Crystal; Case; Theory; Remark; Thickness-extensional coupling factor squared, k_t² [%]
AlN (wurtzite), Fe content 25% of cation sites; unstressed, disorder represented by a single Al36Fe12N48 quasirandom cell; r2SCAN meta-GGA; "the same calculation in r2SCAN+rVV10 missed its lab check; an electronic state is unsure"; 4.9